First-principles data

Compound; Case; Theory; Remark; Shortest Cl-Pt bond length between adsorbate and surface [Å]
HCl on Pt(111) precovered with 0.25 ML O in fcc sites, (2×2) cell; coverage 0.94 per nm², intact; rev-vdW-DF2; at best metastable, as a reacted form is lower in r2SCAN+rVV10; 2.74